{"compound": "CuPt4Ni3", "space_group": "I4/mmm", "method": "WC", "total magnetic moment per atom [μB per atom]": 0.41}